1T-HfS2, neutral interstitial H atom, under +3% of biaxial strain in the (0001) plane, 27-atom cell by LDA => calculated widest gap near the Fermi level 0.922 eV, calculated gap between filled and empty levels 0.000 eV; vs experiment: undoped HfS2 (P-3m1): band gap 1.96 eV (indirect)
rhombohedral WTaHf2C3 [R3m], Zr atom occupying a Ta lattice site, 1 in 4 by r²SCAN (remark: doubtful: it includes the strain energy of another functional's geometry) => substitution energy -0.4 eV
Fe5CoNi4 [P2/m] by GGA-PBEsol => magnetic moment 1.6 μB per atom
monoclinic TaHf2C3 [C2/m], (100) face, 13.6 Å film by GGA-PBE (remark: doubtful: the k-mesh, or the interpolation on it, may be too coarse) => density of states within about 0.2 eV of the Fermi level 0.179 states/eV per atom
rhombohedral SbAsI6 [R3] by HSE06@PBE => calculated band gap 2.5 eV
HfTiN [Cmmm], Pb substituting for Hf, 25% Pb by LDA => density of states within about 0.4 eV of the Fermi level 0.566 states/eV per atom
orthorhombic CdSe [Cmc21], neutral Cd interstitial, under -0.8% of biaxial strain in the (11-20) plane, 32-atom cell by GGA-PBEsol => largest shift of a host atom 0.193 Å
rock-salt BiY, (001) face, 19.0 Å film by r2SCAN+rVV10 (remark: doubtful: it includes the strain energy of another functional's geometry) => surface energy 0.7 J/m²
monoclinic Al2InN3 [Cm] by HSE06@PBE => calculated band gap 2.8 eV
MgZnSe2 [P3m1], (11-20) surface, 8.2 Å film by GGA-PBE => electron affinity 3.6 eV
cubic BiPb [Fm-3m] by GGA-PBEsol (remark: doubtful) => density of states within about 0.2 eV of the Fermi level 0.708 states/eV per atom
orthorhombic ordered Hf0.75Zr0.25N [Imm2] by r2SCAN+rVV10 => density of states within about 0.2 eV of the Fermi level 0.236 states/eV per atom